Q: What does optB88-vdW//rev-vdW-DF2 give for the O2 adsorbate on the Al/Ir-terminated IrAl(110) facet (remark: the same calculation in rev-vdW-DF2 missed its lab check on binding energies; some starts fell apart, so it may be short-lived)?
A: The Gibbs free energy change on adsorption (harmonic) at 200 °C and 10 Pa is -0.17 eV, the Gibbs free energy change on adsorption (harmonic) at 300 °C and 10 Pa is 0.07 eV and the Gibbs free energy change on adsorption (harmonic) at 400 °C and 10 Pa is 0.32 eV.

Q: What does optB88-vdW//rev-vdW-DF2 give for the surface reaction cyclo[C(O)CCHCH2CCHCHCH2](ads) → cyclo[CCCH2CHCHCCH2CH](ads) + O(ads) on Rh(211) (remark: the same calculation in rev-vdW-DF2 missed its lab check)?
A: The intrinsic activation energy of the surface step, from the adsorbed reactant is 0.80 eV.

Q: What does r2SCAN+rVV10 give for the reaction [C2F3O2]* + Ru(tmm)(CO)3 → [C2F3O2]Ru(tmm)(CO)2* + CO (Ru(tmm)(CO)3 = tricarbonyl(trimethylenemethane)ruthenium) at a full inhibitor layer of CF3COOH (bound by CF3COOH + NH2* → C2O2F3* + NH3; 3.4 per nm²) on a-Si3N4 with 4.3 NH2/nm² and 4.3 NH/nm² (1.16 nm² of surface per supercell) (remark: not checked against measurements; an unconfirmed saddle; its edge-sharing tetrahedra may be unusually reactive; one patch of a glass that a learned potential made; the slab has a lower form)?
A: The transition-state energy referenced to the reactants at infinite separation is 1.21 eV and the transition-state energy relative to the adsorbed state is 1.82 eV.

Task: estimate the ωB97M-V//ωB97X-D3(BJ) result for the gas-phase dissociative electron attachment e⁻ + WF5(NEtMe) → WF5 + NEtMe⁻ (remark: not checked against measurements).
Answer: minimum energy thermochemically required for the reaction at 0 K 2.38 eV

Task: estimate the PBEsol result for monoclinic (P21/c) ZrO2 with Y on 6.25% of the cation sites, compensating vacancies on 1.56% of the O sites and uncompensated vacancies on 3.12% of the O sites (stress-free, one quasi-random Zr30Y2O61 cell) (remark: not checked against measurements).
Answer: shortest pseudocubic lattice parameter 5.160 angstrom, intermediate pseudocubic lattice parameter 5.207 angstrom and longest pseudocubic axis 5.308 angstrom

Task: estimate the rev-vdW-DF2 result for MoH2(cyclo[CCHCHCHCH])Cp adsorbed on Mo(110).
Answer: nearest-neighbor distance from adsorbate Mo to surface Mo 2.59 angstrom, shortest C-Mo distance (adsorbate C, surface Mo) 2.29 angstrom, shortest H-Mo distance (adsorbate H, surface Mo) 1.94 angstrom, max. Mo-C bond length (adsorbate) 2.37 angstrom, largest C-C bond length inside the adsorbate 1.49 angstrom and max. Mo-H bond length (adsorbate) 1.92 angstrom

Task: estimate the r2SCAN result for In2O3 (Ia-3) at a substitutional Si doping level of 1.9×10²¹/cm³ (6.25% of In positions) (periodic array of neutral dopants, site beside 6 O, at the undoped r2SCAN lattice, site symmetry -3) (remark: the same calculation in HSE06 missed its lab check; another form is close in energy, and other methods may prefer it).
Answer: spin-orbit correction to the optical effective mass m*_opt in a rigid-band model of the pristine host at equal electron density 0.0 %

Q: What does PBE0-D3(BJ)/SMD//B3LYP-D4 with 12 explicit outer waters give for the aqueous half-reaction [Cu(NH3)2(H2O)4]²⁺ + e⁻ ⇌ [Cu(NH3)2]⁺ + 4 H2O (remark: the method's mean absolute error on like measurements is 0.19 V)?
A: The standard redox potential (vs. SHE) is 0.33 V.

Q: What does scalar-relativistic LDA give for an isolated Na⁰–Cd⁰ atom pair (lowest-energy state found, classical scattering from the repulsive branch, as a function of c.m. collision energy) (remark: not checked against measurements)?
A: The elastic momentum-transfer cross section Q_m at 100 eV is 3.55 Å², the elastic momentum-transfer cross section Q_m at 300 eV is 2.10 Å², the elastic momentum-transfer cross section Q_m at 1000 eV is 1.03 Å² and the elastic momentum-transfer cross section Q_m at 3000 eV is 0.488 Å².

Task: estimate the r2SCAN+rVV10 result for wurtzite GaN with Yb on 33.3% of the cation sites (stress-free, one quasi-random Ga32Yb16N48 cell, lowest unconstrained path found for polarization reversal in 48 formula units) (remark: 4f levels left out).
Answer: V/N_cation at the transition state 26.21 Å³, c/a at the transition state 1.559 and calculated bandgap energy (at the transition state) 2.03 eV

Task: estimate the HSE06 (partly with r2SCAN force constants) + T-matrix and Boltzmann transport result for interstitial N in cubic BAs in F-43m (charge +1, no free-carrier scattering, 1e20 defects/cm³) (remark: the same calculation in r2SCAN missed its lab check on dopants that give free carriers; from a small supercell, whose images affect the defect strongly; rough, as an atom is too loosely held to be harmonic).
Answer: phonon thermal conductivity at 200 K 192 W m⁻¹ K⁻¹, phonon thermal conductivity at 400 K 124 W m⁻¹ K⁻¹ and phonon thermal conductivity at 600 K 100 W m⁻¹ K⁻¹

Task: estimate the HSE06 on r2SCAN geometries result for an In atom (bonded to 6 O; 3.86 Å from the defect) at an O vacancy holding one H (charge +1; as H on metal; the missing O was bonded to 2 Ga and 1 Zn; nearest metals Ga at 1.8 Å, Zn at 1.8 Å, Ga at 2.9 Å, Zn at 3.8 Å and Ga at 3.9 Å) in amorphous InGaZnO4 (remark: such values missed their lab check, which had only other elements; a learned potential made the glass).
Answer: C_Q (e²qQ/h) of ¹¹⁵In 100 MHz

Q: What does r2SCAN on HSE06 geometries give for Fe replacing Hf (Fe_Hf) in HfO4Zr in Pc, no. 7 (polar orthorhombic phase, Hf and Zr in alternate (001) planes, charge 0, spin 3, about C1 symmetry, nucleus: Zr with 7 O at 2.02 to 2.29 Å, 3.69 Å from the atom with the most spin) (remark: hardly checked against measurements for such a metal; a lower, rearranged state exists; the isotropic part is numerically unsure by about 3 MHz; the isotropic part lacks core polarization; in a test radical the isotropic part was over 25% off the all-electron value)?
A: The isotropic component of the ⁹¹Zr hyperfine tensor is -1.54 MHz.

Q: What does ωB97M-V/C-PCM//B3LYP-D4 give for the aqueous oxidation of the Si-Si bond of Si(OH)-Si at a corner of a ten-atom cage cut from silicon and capped with H, as on a (111) face (a cluster model of silicon) by H2O2 (3 additional explicit water molecules, 1 M etchant, stepwise oxidation) (remark: this method missed its lab check)?
A: The overall free-energy barrier ΔG‡ (25 °C, largest climb from the reactants or any earlier minimum) is 100.2 kJ/mol and the common logarithm of the transition-state theory (TST) rate per bond per second in 1 molar etchant at 25 °C is -4.8.

Q: What does HSE06 on r2SCAN geometries give for W-doped InGaZnO4 (R3m, 11.1% of In sites substituted, 1.4×10²¹ cm⁻³) (layered Ga/Zn ordering, periodically repeated neutral impurities of C_s symmetry, r2SCAN lattice of the pure host crystal, spin-orbit coupling not included) (remark: not checked against measurements; dopant states pin the Fermi level, so the carrier count is an estimate)?
A: The atom-projected weight of W at the conduction band edge E_C is 13 % and the minority-spin CBM minus majority-spin CBM is 0.206 eV.

Q: What does RPBE on r2SCAN geometries give for aluminum interstitial in amorphous NbN (relaxation started from the biggest holes in the network, averaged over sites) (remark: not checked against measurements; a learned potential made the glass; the glass settled further at some sites)?
A: The dissolution energy relative to bulk Al is 0.11 eV.

Q: What does rev-vdW-DF2//r2SCAN+rVV10 give for the reaction Al(NMe2)2* + F* → Al vacancy + AlF(NMe2)2(g) at a top Al atom (originally bonded to 3 O and 3 F) on (0001) surface of fluorinated α-Al2O3, 15.3 F atoms/nm² (periodic surface cell, 1.37 nm² in area) (remark: not checked against measurements; a state may be metastable)?
A: The desorption energy (E_des) of the etch product is 1.67 eV.

Task: estimate the RPBE on r2SCAN geometries result for Cu impurity in NZr in Fm-3m, no. 225 (element-rich limits at μ_i = μ_i(pure element) or where a vacancy formation energy reaches zero, other compounds neglected) (remark: not checked against measurements).
Answer: activation energy for interstitial diffusion at equilibrium under Zr-rich conditions, referenced to the most stable site 5.40 eV and activation energy for interstitial diffusion at equilibrium under N-rich conditions, referenced to the most stable site 6.41 eV

Q: What does r2SCAN+rVV10 give for the etch step (*O)2ZrF2 + HF(g) + H2O(g) → (*O)ZrF3···*OH + H2O(g) (HF adding across the Zr-O back bond, with H2O as the proton's relay; once the site has reacted with 1 HF; Zr in place of the reacting Si atom; the site also has a dative bond to *OH) on α-cristobalite SiO2(101) slab terminated by 4.9 single Si–OH groups per nm² of surface (simulation box with 1.63 nm² in-plane area) (remark: this method missed its lab check on barriers; a lower adsorbed state, with the proton already passed, may exist)?
A: The ΔE‡ relative to the adsorbed reactants is 0.17 eV and the overall energy barrier (largest increase from any state to a subsequent one, including desorption) is 1.02 eV.

Q: What does transition-state theory on r2SCAN+rVV10 give for tricarbonyl(trimethylenemethane)ruthenium adsorbed on a full inhibitor layer of acetic acid (bound by AcOH + OH* → C2H3O2* + H2O; 4.1 per nm²), less one molecule per cell, on amorphous MoO3 with 4.1 OH/nm² (model of the native oxide on Mo) (supercell area 1.46 nm², p_gas = 10 Pa) (remark: not checked against measurements; a structure isn't fully relaxed; one patch of a glass that a learned potential made; the reference layer relaxed to a lower form; with estimated vibrations)?
A: The log10(θ) at adsorption-desorption equilibrium for the intact molecule, 250 °C, reactions ignored is -8.9.

Q: What does HSE06-D3(BJ)//r2SCAN+rVV10 give for the reaction La* + 3 F* + 3 Si(CH3)3(OCH3)(g) → La vacancy + La(OCH3)3(g) + 3 SiF(CH3)3(g) at a top La atom (originally bonded to 9 F) on LaF3(0001) (1.33 nm² cell) (remark: r2SCAN+rVV10 missed its lab check on which materials etch)?
A: The energy change of the overall reaction per etched atom is 6.21 eV.

Task: estimate the LAK on r2SCAN geometries result for an O atom (neighbours In at 2.07 Å (which has 4 O), In at 2.11 Å (5 O), In at 2.16 Å (6 O); 2.58 Å from the defect) at an O vacancy (charge 0; the missing O was bonded to 3 In; nearest metals In at 1.7 Å, In at 2.1 Å, In at 2.3 Å, In at 3.3 Å and In at 4.0 Å) in amorphous In2O3 (remark: such values missed their lab check; a learned potential made the glass; the structure isn't a minimum in HSE06; it may ionize in a larger cell).
Answer: C_Q(¹⁷O) 5.45 MHz and electric field gradient asymmetry parameter 0.55

Task: estimate the DD-RSH-CAM result for N on O's site in cubic SrTiO3 in Pm-3m (remark: this method missed its lab check).
Answer: trap level E_t − E_v (3+/2+) 1.67 eV, trap depth E_c − E_t (3+/2+) 2.59 eV, trap level E_t − E_v (2+/1-) 2.19 eV and trap depth E_c − E_t (2+/1-) 2.08 eV

Task: estimate the CCSD(T)//ωB97X-D3(BJ) result for gaseous NbO(OH) (name: hydroxooxoniobium) (remark: not checked against measurements).
Answer: ionisation energy (vertical) 7.37 eV, adiabatic ionisation energy 7.26 eV and EA_v 1.03 eV

Task: estimate the B2GP-PLYP-D3(BJ)//ωB97X-D3(BJ) result for gaseous PbS2 (name: lead disulfide) (remark: not checked against measurements).
Answer: adiabatic ionisation energy 9.39 eV, EA_v 1.23 eV, EA_ad 2.40 eV and anion vertical detachment energy 3.33 eV

Task: estimate the r2SCAN+rVV10//rev-vdW-DF2 result for Si-terminated HfSi(210) (lattice constants b < c < a) with adsorbed C2H6 (remark: the same calculation in rev-vdW-DF2 missed its lab check on binding energies).
Answer: Gibbs free energy change on adsorption (harmonic) at 200 °C and 10 Pa 0.57 eV, Gibbs free energy change on adsorption (harmonic) at 300 °C and 10 Pa 0.78 eV and Gibbs free energy change on adsorption (harmonic) at 400 °C and 10 Pa 0.98 eV

Q: What does scalar-relativistic LDA give for an isolated Sc⁰–Au⁰ atom pair (zero of energy at infinitely separated atoms, lowest electronic state obtained) (remark: not checked against measurements)?
A: The interaction potential at an internuclear distance of 0.3 Å is 9354.0 eV, the interaction potential at an internuclear distance of 0.35 Å is 6268.3 eV, the interaction potential at an internuclear distance of 0.4 Å is 4305.0 eV, the interaction potential at an internuclear distance of 0.45 Å is 3032.3 eV, the interaction potential at an internuclear distance of 0.5 Å is 2195.5 eV and the interaction potential at an internuclear distance of 0.6 Å is 1225.1 eV.

Q: What does PBE0-D3(BJ)//ωB97X-D3(BJ) give for the gas-phase reaction Hf(CH3)2Cp2 + SiH3NHSiH3 → Hf(N(SiH3)2)(CH3)2Cp + CpH (second reactant: a molecular model of an imide bridge; surface modeled: silicon nitride) (remark: not checked against measurements)?
A: The enthalpy of reaction at 298 K is 62.4 kJ/mol.

Q: What does LAK on r2SCAN geometries give for an O atom (bonded to 2 Ga and 1 Zn; 3.43 Å from the defect) at interstitial H (charge -1; as H on metal; nearest metals Ga at 1.5 Å, Ga at 1.9 Å, Ga at 3.1 Å, Ga at 3.6 Å and In at 3.8 Å) in non-crystalline In–Ga–Zn oxide with [In]:[Ga]:[Zn] = 2:3:1 (remark: such values missed their lab check; a learned potential made the glass; usually not the lowest form at this charge; includes a lasting rearrangement of the glass)?
A: The C_Q(¹⁷O) is 4.53 MHz.

Task: estimate the PBE0-D3(BJ)//ωB97X-D3(BJ) result for gaseous IrS2⁺ (singlet, rearranged, cation of: iridium disulfide) (remark: a ground state's spin is unsure).
Answer: singlet–triplet electronic energy gap (E_T − E_S) -0.03 eV

Task: estimate the one-shot HSE06 on r2SCAN+rVV10 orbitals and geometries result for a free-standing (100) film of 6 cation layers cut from brookite (Pbca) TiO2 (indexed on a 9.2 × 5.4 × 5.1 Å cell, with 1 NH3 taken up on each face per 28 Å² cell) (remark: this method missed its lab check; sensitive to the arrangement of H; the k-mesh can miss a band edge).
Answer: ionization energy from the bulk VBM averaged over both surfaces 6.83 eV

Q: What does r2SCAN-D4//ωB97X-D3(BJ) give for the gas-phase dissociative ionization e⁻ + FeCpEt(CO) → FeCpEt⁺ + CO + 2 e⁻ (remark: not checked against measurements; a ground state's spin is unsure; a structure keeps a stray imaginary mode)?
A: The minimum energy thermochemically required for the reaction at 0 K is 8.61 eV.